{"compound": "orthorhombic K₂LiGaAs₂", "space_group": "Ibam, #72", "method": "r2SCAN+rVV10", "magnetization M [μB/atom]": 0.00}
{"compound": "monoclinic Ir₈SbAs₂₃", "space_group": "Pm, #6", "method": "r2SCAN meta-GGA", "magnetization M [μB/atom]": 0.00}
{"compound": "Cu3TaTeS3", "space_group": "R3m", "method": "HSE06 hybrid DFT", "magnetization M [μB/atom]": 0.00}
{"compound": "trigonal AlGeO₃", "space_group": "P3̄1m, #162", "method": "r2SCAN+rVV10", "magnetization M [μB/atom]": 0.00}